Computed values

## TaVO<sub>5</sub>(010) [P2<sub>1</sub>/m, No. 11], film thickness 3.7 Å
LDA results
ionization potential: 7.18 eV

## MoReS4 [Pm]
r2SCAN+D3(BJ) results
lattice parameter a: 5.522 Å
length of lattice vector b: 3.149 Å
unit cell dimension c: 6.383 Å
mass per unit volume: 6.408 g/cm³
mean NN distance: 2.381 Å
lattice parameter β (conventional cell): 106.7 deg

## CrSi<sub>2</sub>(110) [I4/mmm, No. 139], film thickness 8.7 Å
PBE results
remark: doubtful
specific surface energy: 1.99 J/m2

## TiCrN2 [P4/mmm], (110) surface, 6.2 Å film
PBEsol results
mean density of states in a window of roughly ±0.2 eV centred on E<sub>F</sub>: 0.584 states/eV per atom
spin polarisation near the Fermi level: 48.50 %
maximum local spin moment: 2.336 μ_B